Calculated properties

[r2SCAN meta-GGA] ordered Mg0.5Zn0.5O (Cmmm), (010) face, 11.7 Å thick film: average nearest-neighbor distance = 1.913 Å, slab thickness between the outermost nuclei = 10.75 Å, smallest interatomic separation = 1.890 Å
[r2SCAN meta-GGA] SnGe5C6 (Cm): mean separation ⟨d⟩ between germanium and its 4 closest neighbors = 1.997 Å
[r2SCAN meta-GGA] SnSi3S4Se4, isolated sheet (remark: doubtful): IP = 6.3 eV
[HSE06@PBE] 2H-SnS2 (P-3m1), sheet, 2 layers: electron affinity (EA) = 5.0 eV; vs expt.: SnS2 (P-3m1): electron affinity 4.16 eV (single crystal, 300 K, slight surface contamination, possible band bending, XPS and IPES)